At the DFT-PBEsol level, Ir2Fe25 in R3m (dopants far apart) (remark: doubtful) shows a minimum distance between the two iridium atoms of 4.234 Å. At the DFT (r2SCAN) level, Al8IrCu7O16 in C2/m (pair in the close arrangement) shows a minimum distance between the two iridium atoms of 2.440 Å.